Computed values

Calculations on ordered MgSe0.5Te0.5 (space group R-3m) with DFT (LDA) yield an E_form of -1.04 eV per atom.
Calculations on LaIrGe (space group P4/nmm) with DFT-PBEsol yield an E_form of -0.81 eV per atom.
With DFT-PBEsol, we obtain for ordered KTlSe1.5S0.5 (space group Fmm2) an E_form of -0.64 eV per atom.
With DFT-PBEsol, we obtain for Au3Al2RhS6 (space group C2/m) an E_form of -0.68 eV per atom.
Calculations on NiAuIn4 (space group P4/mmm) with PET-OMat-S (machine-learned potential) yield an E_form of -0.19 eV per atom.
With hybrid DFT (HSE06), we obtain for AgIrCuAl3 (space group P2/m) (remark: doubtful: it includes the strain energy of another functional's geometry) an E_form of -0.34 eV per atom.
With hybrid DFT (HSE06), we obtain for Cd2Al2O5 (space group R3m) an E_form of -1.98 eV per atom.
Calculations on Na2AgTlCl6 (space group R3) with PET-OMat-S (machine-learned potential) yield an E_form of -1.26 eV per atom.
With MACE-MPA-0 (machine-learned potential), we obtain for ScIr2Al3 (space group P6/mmm) an E_form of -0.78 eV per atom.
Calculations on Pd3AlGa2O6 (space group C2/m) with MACE-MPA-0 (machine-learned potential) yield an E_form of -1.55 eV per atom.
Calculations on IrPtNi2Si2 (space group P4mm) with SevenNet-l3i5 (machine-learned potential) yield an E_form of -0.63 eV per atom.
Calculations on Sr2CuI6 (space group C2/m) with DFT (r2SCAN) (remark: doubtful: it includes the strain energy of another functional's geometry) yield an E_form of -1.45 eV per atom.